DFT results

β-Ga₂O₃ (space group C2/m), In incorporated on the Ga sublattice paired with Mg incorporated on the Ga sublattice (In_Ga–Mg_Ga), charge -1, on the Ga site with 6 O at 1.94 to 2.07 Å, atom: In with 6 O at 2.09 to 2.21 Å, part of the defect | HSE06 ΔSCF on r²SCAN geometries (remark: such values missed their lab check, which had only other elements) | In 3d BE shift referenced to the indium-on-gallium defect with charge 0 -0.44 eV
Si(100)-(2×1), with one Cl on each dimer atom, one impact of a neutral 75 eV Ar atom, incident along the normal, aimed at a point 0.1 Å from the middle of the widest gap between the top atoms, on a line that passes 1.90 Å from Si 1.2 Å below the top and 0.15 Å from Si 2.5 Å below the top, slab at 0 K | r²SCAN molecular dynamics (remark: not checked against measurements; the slab is thin for this impact; one trajectory, not a mean) | kinetic energy of the Si ejected from the back 50.16 eV | exit angle of the Si ejected from the back (from the normal) 8 degrees
near-interface Ga dangling bond (N3 backbonds) + OH, SiO₂ on polar Al₀.₂₅Ga₀.₇₅N, within Al₀.₂₅Ga₀.₇₅N at 0.5 Å from interface 1, formed by SiO₂ and the metal-polar (0001) surface of Al₀.₂₅Ga₀.₇₅N | r2SCAN (remark: one site in one model; the site was built around H, so may be tight; a lower structure may be missing; the passivant also bonds to other atoms; not checked against measurements) | passivation energy relative to molecular O₂ and H₂, EF at Al₀.₂₅Ga₀.₇₅N mid-gap, negative when exothermic -3.95 eV | reaction energy for defect + H₂O → passivated defect + 1/2 H₂ (negative if exothermic), Fermi level at midgap of Al₀.₂₅Ga₀.₇₅N -1.47 eV
amorphous oxide of In and Ga in the atomic ratio 1:2, Ga atom (with a share of the trapped electrons; neighbours O at 1.92, 1.94, 2.04 and 2.21 Å; nearest metal Ga at 2.64 Å; 1.66 Å from the defect) at an O vacancy (charge 0; the missing O was bonded to 1 In and 3 Ga; nearest metals Ga at 1.6 Å, Ga at 1.7 Å, Ga at 2.3 Å, In at 2.7 Å and Ga at 3.2 Å) | HSE06 on r²SCAN geometries (remark: such values missed their lab check; a learned potential made the glass) | C_Q(⁷¹Ga) -17.6 MHz | asymmetry ηQ of the quadrupole coupling tensor 0.75
m-ZrO₂, Ca incorporated on the Zr sublattice paired with Si incorporated on the Zr sublattice (Ca_Zr–Si_Zr), charge -1, spin 1/2, about C1 symmetry, nucleus: Zr with 7 O at 2.07 to 2.28 Å, 2.18 Å from the atom with the most spin | r²SCAN on HSE06 geometries (remark: this charge is never the stable one; the isotropic part lacks core polarization; in a test radical the isotropic part was over 25% off the all-electron value) | ⁹¹Zr dipolar hyperfine term T (A∥ = a_iso + 2T) -2.00 MHz
zinc-blende InP (space group F-43m), Be on In's site next to P on In's site, charge -1, Cs symmetry, atom: the defect's P, with 4 P as neighbours | r2SCAN (remark: further local modes may be missing; the cell may be too small) | single-atom spring constant k_max along the stiffest direction with all other atoms clamped 8.30 eV/Å² | self-force constant along the middle principal axis with the rest of the lattice frozen 7.72 eV/Å² | on-site IFC (softest axis, other atoms fixed) 6.48 eV/Å²
hexagonal GaN, Mg incorporated on the Ga sublattice paired with P incorporated on the N sublattice (Mg_Ga–P_N), charge 0, spin 1/2, about C3v symmetry, nucleus: Ga with 3 N at 1.92 to 1.95 Å and 1 P at 2.23 Å, 2.23 Å from the atom with the most spin, mean of 3 alike | PBEsol on HSE06 geometries | atomic spin population (Voronoi partitioning) 0.011 electrons
AlN(101̄0) slab whose top Al atoms each carry one F and whose top N atoms each carry one H, recoil ejection of F from the surface, outermost F coordinated to 1 Al of the surface, kicked straight out along the normal, lateral cell area 0.93 nm², 0 K | r2SCAN (remark: not checked against measurements) | neutral F removal energy at frozen geometry 7.17 eV